Compound & System & Theory & Remark & Stable charge with the Fermi level at the VBM of Ge [e] & Stable charge with the Fermi level at the CBM of Ge [e] \\
\hline
interstitial H atom near the interface of a GeO$_2$ layer on Ge(001) & 7.7 Å into the Ge from interface 2, bonded to 2 Ge at charge +1, bonded to 1 Ge at charge -1 & r²SCAN & one site in one model; shallow levels aren't counted; its depth differs with its charge & 1 & -1 \\